Simulation summary

Within one-shot HSE06 on r²SCAN+rVV10 orbitals and geometries, a polar o-phase (Pca21) HfO$_{2}$ (100) film with 6 layers of metal ions and vacuum on both sides (polar axis c, 1×2 cell, bare, doped with 1 Ti for Hf per 51 Å² cell, dopants in the second cation layer) (remark: not checked against measurements) is found to have a solution energy (taking up rutile TiO2 and giving off monoclinic HfO2) of -0.015 eV per Ti.
a free-standing (101) film of 6 cation layers cut from tetragonal (P42/nmc) ZrO2 (indexed on a 3.6 × 3.6 × 5.2 Å cell, bare, doped with 1 Ti for Zr per 45 Å² cell, dopants in the middle layers) was studied in r²SCAN+rVV10 (remark: not checked against measurements), where its solution energy (taking up rutile TiO2 and giving off monoclinic ZrO2) equals 0.291 eV per Ti and its magnitude of the change on doping in the vacuum-level step equals 0.02 eV.
Within LDA on r²SCAN+rVV10 geometries, a free-standing (001) film of 6 cation layers cut from polar orthorhombic (Pca21) Hf0.5Zr0.5O2 (polar axis c, Hf and Zr in alternate planes, 1×2 cell, with 2 × (OH⁻ added on the positive face and H⁺ added on the negative face), doped with 1 Ti for Hf per 53 Å² cell, dopants in the outermost cation layer at the polarization's positive face) (remark: not checked against measurements) is found to have a solution energy (taking up rutile TiO2 and giving off monoclinic HfO2) of -0.704 eV per Ti.